Simulation summary

ωB97X-D3(BJ) run on ligand redistribution ScBr3(g) + BH3(g) → ScHBr2(g) + BH2Br(g) finished: length of the newly formed Sc–H bond in the first product = 1.78 angstrom, Mayer bond order of the first product's new scandium–hydrogen bond = 0.97, charge on Sc in the first product from Hirshfeld population analysis = 0.65 e, new B–Br bond length in the second product = 1.89 angstrom, Mayer bond order (MBO) of the newly formed B–Br bond in the second product = 1.34, partial atomic charge of boron in the second product (Hirshfeld method) = 0.15 e